Simulation summary

the aqueous cleavage of the Ge-H bond of GeH(GeH3)F-H (a cluster model of germanium) by F⁻, 3 further explicit waters, etchant at 1 mol/L, associative path / ωB97M-V/SMD//B3LYP-D4 (remark: this method missed its lab check) / electronic energy of the pre-reaction complex with respect to the separated reactants: -27.4 kJ mol⁻¹ / electronic energy change on forming the intermediate adduct from the isolated reactants: -50.9 kJ mol⁻¹ / Eel(TS2, Ge–H breaking and H transfer) − Eel(separated reactants): 103.5 kJ mol⁻¹ / electronic energy ΔE of the product complex referenced to the free reactants: -47.3 kJ mol⁻¹
water attack on cluster-modeled SiCN (Si(NH2)3-N(CH3)2) with Si-N bond rupture in aqueous solution, in neat water with 3 additional explicit waters, associative route / ωB97M-V/SMD//B3LYP-D4 (remark: this method missed its lab check) / electronic energy of the pre-reaction complex with respect to the separated reactants: -44.9 kJ mol⁻¹ / electronic energy of transition state 1 (silicon–oxygen bond formation) referenced to the infinitely separated reactants: -0.3 kJ mol⁻¹ / electronic energy change on forming the intermediate adduct from the isolated reactants: -83.4 kJ mol⁻¹ / ΔE_elec of the Si–N bond-breaking transition state TS2 vs. separated reactants: -72.3 kJ mol⁻¹ / electronic energy ΔE of the product complex referenced to the free reactants: -101.1 kJ mol⁻¹
the aqueous cleavage of the Mo-O bond of MoO2(OH)-OMoO2OH (a cluster model of MoO3) by acid hydrolysis with H3O⁺, 3 further explicit waters, etchant at 1 mol/L, hydrolysis / ωB97M-V/SMD//B3LYP-D4 (remark: this method missed its lab check; probably too high, as the hydronium must stay beside the bond; includes the metal's uptake of water; the metal may hold too few waters; forms with a further bridge, which can be much lower, were left out) / electronic energy of the pre-reaction complex with respect to the separated reactants: -43.8 kJ mol⁻¹ / transition-state electronic energy for Mo–O bond cleavage relative to separated reactants: -19.8 kJ mol⁻¹ / electronic energy ΔE of the product complex referenced to the free reactants: -14.6 kJ mol⁻¹
Ge–Si bond oxidation in Ge(GeH3)(SiH3)(OH)-SiH3 (SiGe cluster model) by aqueous H2O2, stepwise oxidation mechanism, 3 additional explicit waters, etchant concentration 1 mol/L / ωB97M-V/SMD//B3LYP-D4 (remark: this method missed its lab check) / electronic energy of the pre-reaction complex with respect to the separated reactants: -37.3 kJ mol⁻¹ / ΔE_elec of TS1 (Si–O formation, 2 H transfers) vs. separated reactants: 25.1 kJ mol⁻¹ / electronic energy of the first intermediate relative to the separated reactants (with the bond whole): -6.7 kJ/mol / electronic energy of the second intermediate relative to the separated reactants (with the bond broken and nothing in its place): -18.5 kJ/mol / electronic energy of the third transition state relative to the separated reactants (Ge-O forms and O-O breaks): 26.1 kJ/mol / electronic energy ΔE of the product complex referenced to the free reactants: -491.3 kJ mol⁻¹
H3O⁺-assisted Si–O bond cleavage by H3PO4 in the low-k organosilicate cluster model Si(OSiH3)2(CH3)-OSiH3 in aqueous solution, direct reaction with 1 M pre-associated etchant without forming an adduct, 3 extra explicit solvent waters / ωB97M-V/SMD//B3LYP-D4 (remark: this method missed its lab check) / electronic energy of the pre-reaction complex with respect to the separated reactants: -37.8 kJ mol⁻¹ / electronic energy of the transition state relative to the separated reactants (Si-O forms, Si-O breaks and 2 H transfers): 12.4 kJ/mol / electronic energy ΔE of the product complex referenced to the free reactants: -39.1 kJ mol⁻¹
the aqueous oxidation of the Si-Si bond of SiH2(OH)-SiH3 (a cluster model of silicon) by H2O2, 3 further explicit waters, etchant at 1 mol/L, multistep oxidation / ωB97M-V/SMD//B3LYP-D4 (remark: this method missed its lab check) / electronic energy of the pre-reaction complex with respect to the separated reactants: -31.8 kJ mol⁻¹ / ΔE_elec of TS1 (Si–O formation, 2 H transfers) vs. separated reactants: 26.7 kJ mol⁻¹ / ΔEel (separated reactants → INT1 adduct): 19.0 kJ mol⁻¹ / electronic energy of TS2 (2 H transfers) relative to the separated reactants: 26.4 kJ mol⁻¹ / electronic energy of the adduct intermediate IM2 with respect to the separated reactants: -15.1 kJ mol⁻¹ / electronic energy of the third transition state relative to the separated reactants (Si-O forms, Si-Si breaks, O-O breaks and H transfer): 38.5 kJ/mol
the aqueous cleavage of the Si-N bond of Si(NHSiH3)F2-NHSiH3 (a cluster model of silicon nitride) by HF with H3O⁺, 3 further explicit waters, etchant at 1 mol/L, its parts already together, associative path / ωB97M-V/SMD//B3LYP-D4 (remark: this method missed its lab check) / electronic energy of the pre-reaction complex with respect to the separated reactants: -29.0 kJ mol⁻¹ / ΔEel (separated reactants → INT1 adduct): -51.1 kJ mol⁻¹ / electronic energy of TS2 (H transfer) relative to the separated reactants: -43.9 kJ mol⁻¹ / electronic energy of the adduct intermediate IM2 with respect to the separated reactants: -87.9 kJ mol⁻¹ / third-step (H transfer) transition-state electronic energy relative to the reactants at infinite separation: -58.7 kJ mol⁻¹ / ΔE(IM3, adduct) relative to separated reactants: -83.8 kJ mol⁻¹
Si-Si bond scission (Si cluster model: SiH2(SiH3)-SiH3, etchant: aqueous HO2⁻, O-O bond unbroken), plus 3 explicit H2O, etchant conc. 1 M, proceeding associatively / ωB97M-V/SMD//B3LYP-D4 (remark: this method missed its lab check) / electronic energy of the pre-reaction complex with respect to the separated reactants: -29.5 kJ mol⁻¹ / electronic energy of transition state 1 (silicon–oxygen bond formation) referenced to the infinitely separated reactants: -25.3 kJ mol⁻¹ / ΔEel (separated reactants → INT1 adduct): -34.9 kJ mol⁻¹ / electronic energy change from the isolated reactants to the second intermediate (bond cleaved, center bearing a new group): 4.6 kJ mol⁻¹ / third-step (H transfer) transition-state electronic energy relative to the reactants at infinite separation: 9.2 kJ mol⁻¹ / electronic energy ΔE of the product complex referenced to the free reactants: -110.2 kJ mol⁻¹
aqueous cleavage of the Si-C bond of Si(OH)3-CH2SiH3 (a cluster model of SiC or SiCO) by two HF, 3 additional explicit water molecules, 1 M preassociated etchant, associative pathway / ωB97M-V/SMD//B3LYP-D4 (remark: this method missed its lab check) / electronic energy of the pre-reaction complex with respect to the separated reactants: -43.4 kJ mol⁻¹ / electronic energy of transition state 1 (silicon–fluorine bond formation) referenced to the infinitely separated reactants: -4.8 kJ mol⁻¹ / electronic energy change on forming the intermediate adduct from the isolated reactants: -19.0 kJ mol⁻¹ / electronic energy of TS2 (Si-C bond cleavage and H transfer) relative to the separated reactants: 97.0 kJ mol⁻¹ / electronic energy ΔE of the product complex referenced to the free reactants: -134.3 kJ mol⁻¹
GeH(GeH3)2-GeH3 + HO2⁻ reaction (aqueous Ge-Ge oxidation, cluster model of Ge), concerted oxidation with 3 additional explicit waters, etchant concentration 1 mol L⁻¹ / ωB97M-V/SMD//B3LYP-D4 (remark: this method missed its lab check) / electronic energy of the pre-reaction complex with respect to the separated reactants: -29.0 kJ mol⁻¹ / electronic energy of the transition state relative to the separated reactants (2 Ge-O bonds form, Ge-Ge breaks and O-O breaks): 66.2 kJ/mol / electronic energy ΔE of the product complex referenced to the free reactants: -370.0 kJ mol⁻¹
Ga–O bond-breaking reaction between OH⁻ and Ga(OH)2(H2O)-OSi(OH)3 (gallium silicate in the cluster approximation) under aqueous conditions, hydrolysis reaction, 3 additional explicit waters, etchant concentration 1 mol/L / ωB97M-V/SMD//B3LYP-D4 (remark: this method missed its lab check; includes the metal's uptake of water; the metal may hold too few waters; forms with a further bridge, which can be much lower, were left out) / electronic energy of the pre-reaction complex with respect to the separated reactants: -161.6 kJ mol⁻¹ / electronic energy of the transition state relative to the separated reactants (Ga-O breaks and 2 H transfers): -73.1 kJ/mol / electronic energy ΔE of the product complex referenced to the free reactants: -139.0 kJ mol⁻¹
the aqueous cleavage of the Ta-O bond of TaO(OH)2-OTaO(OH)2 (a cluster model of Ta2O5) by acid hydrolysis with H3O⁺, no further explicit waters, etchant at 1 mol/L, hydrolysis / ωB97M-V/SMD//B3LYP-D4 (remark: this method missed its lab check; includes the metal's uptake of water; the metal may hold too few waters; with so few waters the separated reactants lie too high, so the etchant seems too reactive; forms with a further bridge, which can be much lower, were left out) / electronic energy of the pre-reaction complex with respect to the separated reactants: -108.3 kJ mol⁻¹ / transition-state electronic energy for Ta–O bond cleavage relative to separated reactants: -46.3 kJ mol⁻¹ / electronic energy ΔE of the product complex referenced to the free reactants: -56.8 kJ mol⁻¹